{"formula": "pyrochlore Ca₂Ta₂O₇", "xc": "DD-RSH-CAM", "calculated smallest direct gap [eV]": 4.465}